Calculated properties

| Crystal | Symmetry | Case | Functional | Remark | Result |
|---|---|---|---|---|---|
| Al5CoTi | P4/mmm, No. 123 | - | MACE-MPA-0 (machine-learned potential) | - | volume per atom 15.2 Å3/atom |
| CdLi2SiTe2Se2 | C2, No. 5 | - | LDA | - | K0 37 GPa |
| Sc3Si5 | P31m, No. 157 | Sc_i^{0} defect, supercell size: 24 atoms | HSEsol | doubtful: the average over energy may be far from the value at the Fermi level itself, and can even change the other way | N(E) within ~0.4 eV of EF 0.331 states/eV per atom |
| Ga2FeY8 | C2/m, No. 12 | (110) facet, 4.8 Å thick layer | HSEsol | - | N(E) within ~0.2 eV of EF 0.694 states/eV per atom |
| CdSiP2 | I-42d | Cr substituting for Cd, 1 in 10 | r²SCAN | - | energy of substitution 0.40 eV |
| Al3Pt4La2Si | P-4m2, No. 115 | Au_Pt defect (site 1 of 3), 1 in every 16 substituted | GGA-PBEsol | doubtful | energy of substitution 0.84 eV |
| Rh8V | - | thin (100)-oriented layer, ~8 Å slab cut parallel to {110} of the cubic parent structure, with Ni occupying the outermost Rh sites | GGA-PBEsol | - | magnetization M 0.13 μ_B/atom |
| La2SrS2F4 | I4/mmm, No. 139 | (100) facet, 6.0 Å thick layer | HSE06 | - | surface energy per unit area 0.87 J/m^2 |